DFT results

[r2SCAN] grain boundary diffusion of Ta in bcc Mo along the Σ5(310)[001] symmetric tilt boundary (remark: this method missed its lab check; may depend on the cell's width): sum of migration energy along [001] and any defect formation energy = 3.27 eV, change in diffusion activation energy from bulk to boundary (direction of lowest activation energy) = -1.22 eV, Qgb − Qv + E_seg (minimum over directions, E_seg < 0 for segregation) = -1.20 eV
[RPBE] Mo diffusion in bulk Cu (remark: the same calculation in r2SCAN missed its lab check): activation energy for diffusion (including any defect formation energy) = 1.88 eV
[PBEsol] Cl diffusion along the symmetrical [1-10] tilt boundary (Σ = 3, (112) boundary plane) in face-centred cubic Ir (remark: the same calculation in r2SCAN missed its lab check): sum of migration energy along [1-10] and any defect formation energy = 2.81 eV, sum of migration energy along [11-1] and any defect formation energy = 3.08 eV, change in diffusion activation energy from bulk to boundary (direction of lowest activation energy) = -0.66 eV, Qgb − Qv + E_seg (minimum over directions, E_seg < 0 for segregation) = -2.27 eV
[PBEsol] Pd diffusion along the Ir(111)/Ti-terminated TiN(111) coincidence interface, 16:13 surface unit cells, twist angle 13.9°, in-plane strain in TiN of 0.8% and 0.8% (remark: the same calculation in r2SCAN missed its lab check; an idealized interface; metastable, as the host can rebuild around the defect): sum of migration energy along [-101] and any defect formation energy = 3.96 eV, sum of migration energy along [1-21] and any defect formation energy = 3.96 eV, change in diffusion activation energy from bulk to boundary (direction of lowest activation energy) = -0.58 eV, Qgb − Qv + E_seg (minimum over directions, E_seg < 0 for segregation) = -0.88 eV
[RPBE] Re diffusion along the Σ7 (21-30)[0001] symmetric tilt grain boundary in hcp Ru (remark: the same calculation in r2SCAN missed its lab check): sum of migration energy along [0001] and any defect formation energy = 2.28 eV, sum of migration energy along [4-510] and any defect formation energy = 3.33 eV
[r2SCAN] bulk diffusion of Y in fcc Rh (remark: this method missed its lab check): activation energy for diffusion (including any defect formation energy) = 3.13 eV